TiNb₂C₃ in C2/m, dilute P impurity by DFT-r2SCAN → heat of solution of P on C's site 1.26 eV, heat of solution of P on C's site at saturation 2.35 eV, change of volume by one atom of P on C's site 10.1 Å³
Ta₃C in R3̄m, dilute P impurity by DFT-r2SCAN → heat of solution of P on C's site -0.08 eV, heat of solution of P on C's site at saturation 2.59 eV, change of volume by one atom of P on C's site 9.7 Å³